At the HISS level, CoAl2Cu (P4/mmm) shows a net magnetic moment μ of 0.26 μ_B/atom.
As measured, Ni (fcc, Fm-3m) has a saturation moment per atom of 0.604 μB. At the r²SCAN+SOC level, hcp Ni (No. 194) shows a net magnetic moment μ of 0.72 μ_B/atom.